compound	system	functional	remark	O 1s core-level shift (CLS) referenced to the same atom in the defect-free cell [eV]
Pt(111)/monoclinic HfO2(010)/Pt(111) stack	O atom (bonded to 3 Hf at 2.03 to 2.16 Å; 0.5 Å from the defect's centre; 3.7 Å into the monoclinic HfO2(010) from the electrode's outer plane) at an O vacancy (4.1 Å into the monoclinic HfO2(010) from the electrode's outer plane) in a stack	LAK ΔSCF on r2SCAN geometries	atoms' shifts narrowly missed their lab check; one small model of the interface; atoms move off their sites; the defect has rebonded away from its first site	0.87